Computed values

rev-vdW-DF2 gives CH3CH on Al-terminated RuAl(100) a shortest bond from adsorbate C to surface Al of 2.05 Å, a longest C-H bond length within the adsorbate of 1.11 Å and a C-C bond length within the adsorbate of 1.53 Å.
rev-vdW-DF2 predicts that CCCHCCF adsorbed on Al-terminated θ-CuAl2(001) has a shortest bond from adsorbate C to surface Al of 2.00 Å, a longest C-C bond length within the adsorbate of 1.43 Å, a C-H bond length within the adsorbate of 1.09 Å and a C-F bond length within the adsorbate of 1.40 Å.
rev-vdW-DF2 gives CH3CH adsorbed on Al/Ni-terminated NiAl(110) a shortest bond from adsorbate C to surface Al of 2.00 Å, a shortest bond from adsorbate C to surface Ni of 2.02 Å, a shortest bond from adsorbate H to surface Ni of 1.75 Å, a longest C-H bond length within the adsorbate of 1.16 Å and a C-C bond length within the adsorbate of 1.53 Å.
rev-vdW-DF2 gives CH adsorbed on Al/Sc-terminated Al3Sc(111) a shortest bond from adsorbate C to surface Al of 2.04 Å, a shortest bond from adsorbate C to surface Sc of 2.72 Å and a C-H bond length within the adsorbate of 1.11 Å.
rev-vdW-DF2 gives CH3CH on Al-terminated Al3Ti(110) a shortest bond from adsorbate C to surface Al of 1.99 Å, a shortest bond from adsorbate C to surface Ti of 2.59 Å, a shortest bond from adsorbate H to surface Ti of 2.02 Å, a longest C-H bond length within the adsorbate of 1.15 Å and a C-C bond length within the adsorbate of 1.54 Å.